1. Mn impurity at the (112̄4) symmetric tilt boundary with [11̄00] tilt axis in hexagonal close-packed Ru, one solute atom per 0.65 nm²: DFT (r2SCAN) (remark: this method missed its lab check) min E_seg vs. substitutional solute in bulk Ru (E_seg < 0: segregation favored) -0.40 eV
2. Al at the Ru(0001)/Si-terminated 3C-SiC(111) coincidence interface, substituting on the most compressed Ru site, one solute atom per 0.76 nm², matched at 4:3 surface cells, rotated by 30°, SiC strained by 1.4% and 1.4%: DFT (r2SCAN) (remark: not checked against measurements; an idealized interface, with no sites tried inside the SiC) solute segregation energy, referenced to a substitutional site in bulk Ru (negative values favour segregation) 0.08 eV